DFT results

HSE06 run on ordered In0.25Al0.75P (space group P-43m), substitutional ruthenium impurity at the aluminum site, chemically ordered alloy finished: r_min(Ru–P), charge state q = -2 = 2.36 Å, Ru off-site displacement, q = -2 = 0.01 Å